Computed values

GFN1-xTB (tight binding) predicts that In4AsP2Sb [I-42m] has an energy relative to the composition-weighted average of In₄P₃Sb and In₄As₃Sb in their I-42m forms of -7.730 meV atom⁻¹.